| Compound | Space group | Case | Functional | Remark | Result |
|---|---|---|---|---|---|
| reaction Ru(C2H5)Cp(CO)2* → Ru(cyclo[CCHCHCHCH])(C2H5)(CO)2* + H* on Ru(0001) precovered with 5.0 C2H5 per nm² | - | periodic surface cell of 1.59 square nanometres | r²SCAN+rVV10//rev-vdW-DF2 | the same calculation in rev-vdW-DF2 missed its lab check on clean surfaces' barriers; the layer rearranges into a higher form than its reference, and a lower one may exist; the search may have missed a lower arrangement of the layer; it binds differently on the clean surface | ΔΔE_TS (covered − clean, each vs. gas phase) 2.00 eV |
| cubic CdS | F-43m | Cr_i, at the chemical-potential limit giving the lowest formation energy, Δμ(Cr) = -0.35 eV (elemental reference) | r²SCAN with HSE06 band edges | a lower state may be missing; the defect may not keep this charge in a larger cell; an unsure finite-size correction; not checked against measurements | formation energy E_f of the defect with charge +4 for a Fermi level at the top of the valence band -0.86 eV |
| a-Si3N4 with 4.3 NH2/nm² and 4.3 NH/nm² | - | dicarbonyl(methylcyclopentadienyl)(nitrosyl)molybdenum adsorbed on a full inhibitor layer of acetic acid (bound by AcOH + NH2* → C2H3O2* + NH3; 4.3 per nm²), 1.16 nm² periodic slab model | transition-state theory on r²SCAN+rVV10 | not checked against measurements; one patch of a glass that a learned potential made; the slab has a lower form; with estimated vibrations | Arrhenius desorption activation energy of the intact molecule at 250 °C 0.77 eV; lg(A/s⁻¹) for desorption of the undissociated molecule, T = 250 °C 17.9; decadic logarithm of the molecular desorption rate constant in s⁻¹ at 150 °C 8.7; decadic logarithm of the molecular desorption rate constant in s⁻¹ at 250 °C 10.5; decadic logarithm of the molecular desorption rate constant in s⁻¹ at 350 °C 11.6 |
| amorphous indium gallium oxide with an atomic In:Ga ratio of 1:2 | - | Ga atom (bonded to 5 O and 1 H; to 5 O without the defect; 1.76 Å from the defect) at an O vacancy holding one H (charge +1; as H on metal; the missing O was bonded to 2 In and 2 Ga; nearest metals Ga at 1.8 Å, Ga at 2.2 Å, In at 2.3 Å, In at 2.7 Å and Ga at 3.5 Å) | HSE06 on r²SCAN geometries | such values missed their lab check; a learned potential made the glass; includes a lasting rearrangement of the glass; the sign means little, as η is near 1 | ⁷¹Ga quadrupole coupling constant (C_Q) -14.9 MHz |
| Si dangling-bond defect with one Si-O and two Si-Si back bonds near the interface between the HfO2/SiO2 gate dielectric and Si(001) (model 2) | - | 0.6 Å deep in Si, interface 1, top SiO2/Si(001) interface | HSE06 | one site in one model; this method failed its lab check | effective correlation energy U (negative for negative-U behavior), charge state 0 0.85 eV |
| Ta2N | P-31m | W diffusion by exchange with a vacancy, substitutional on the Ta site, paired with V_Ta | RPBE on r²SCAN geometries | the same calculation in r2SCAN missed its lab check | activation energy of diffusion at a fixed vacancy concentration 3.30 eV |
| amorphous hydrogenated silicon carbonitride (a-SiCN:H) containing 39 at.% hydrogen (Si36N22C28H54 model) | - | reaction Si-C + HBr → Si-Br + H-C of one molecule with one Si-C bond, at one 1.87 Å bond picked for a low product, with the attacked Si bonded to 1 H, 1 N and 2 C, and the leaving C to 4 Si at angles of 104°, 108° and 129° to the bond | r²SCAN on r²SCAN+rVV10 geometries | barely checked against measurements; the glass is a bond-switching model; probably about 0.2 eV too low, to judge by coupled cluster on molecules; the highest of 2 saddles | barrier height ΔE‡ relative to the infinitely separated molecule and glass 1.23 eV; Ea (from the molecule's lowest state next to the bond) 1.41 eV |
| Ge3≡Ge• dangling bond near the GeO2/Ge(001) interface | - | 0.9 Å into the Ge from interface 1, total charge +1, reaction: Ge-H + H in a bond of the channel → bare Ge + H2 | r2SCAN | one path at one site in one model; an end point may not be fully relaxed; the path dips below its end; a lower spin state wasn't relaxed; not checked against measurements | final-state energy minus the summed energies of the lone neutral dangling bond, gas-phase H2 and a hole at the Ge valence band edge 0.56 eV |